DFT results

Task: estimate the r2SCAN+rVV10 result for a free-standing (100) film of 6 cation layers cut from brookite (Pbca) TiO2 (indexed on a 9.2 × 5.4 × 5.1 Å cell, with 1 HCl taken up on each face per 28 Å² cell) (remark: not checked against measurements).
Answer: surface stress component parallel to the 5.12 Å lattice vector (positive = tensile) -3.53 N/m, surface stress in the in-plane direction orthogonal to the 5.12 Å edge of the surface cell (positive values tensile) -2.16 N/m and shear surface stress along the 5.12 Å cell edge (absolute value) 0.00 N/m